Computed values

PBE run on HfO6Sr2Ti (space group Pmm2, no. 25), (001) plane strained biaxially by +3%, remaining dimensions unchanged finished: electron band mass = 1.59 mₑ